DFT results

With rev-vdW-DF2//r2SCAN+rVV10, we obtain for the reaction Ta-O-H* + SiCl4 → Ta-O-SiCl3* + HCl (next cycle's ligand exchange; following O-H* + TaCl5 → O-TaCl4* + HCl and then O-TaCl4* + H2O → O-TaCl3(OH)* + HCl and then O-TaCl3(OH)* + H2O → O-TaCl2(OH)2* + HCl and then O-TaCl2(OH)2* + H2O → O-TaCl(OH)3* + HCl and then O-TaCl(OH)3* + H2O → O-Ta(OH)4* + HCl; the grafted Ta is bonded to one O and one OH of the surface) on SiO2(101) (α-cristobalite, 4.9 single silanols/nm²) (1.63 nm² cell) (remark: r2SCAN+rVV10 missed its lab check on barriers) an activation barrier (largest rise from a minimum to a saddle) of 0.54 eV, a transition-state energy (relative to the separated reactants) of 0.02 eV, a reverse barrier (from an intermediate) of 1.21 eV and an overall barrier (largest rise from any state to a later one, desorption included) of 0.84 eV.